DFT results

MACE-MPA-0 (machine-learned potential) predicts that Sn₂SiSe₃S (Cm, #8) (ordered Cm structure with 39% unlike-atom pairs) has an E_rel (reference: Cm ordering, 56% unlike pairs) of 0.840 meV/atom.